Computed values

* aqueous conversion of [Cu(C6H5O7)(H2O)3]⁻ (octahedral, doublet, ligand bound by 1 alcohol OH and 2 carboxyl O, protonated at coordinated alcohol O) to [Cu(C6H5O7)(H2O)4]⁻ (octahedral, doublet, ligand bound by 1 alcohol OH and 1 carboxyl O, protonated at coordinated alcohol O), balanced by liquid water; ligand, in any protonation state: citrate: r²SCAN-D4/SMD//B3LYP-D4 with no outer waters (remark: not checked against measurements) standard free energy change ΔG° at 25 °C 17.1 kJ/mol